First-principles data

crystal, space group, case, theory, surface energy [J/m2]
ordered Ta₀.₂₅Nb₀.₇₅O₂(100) surface, Cmmm, 3.5 Å thin film, MACE-MPA-0 (machine-learned potential), 1.07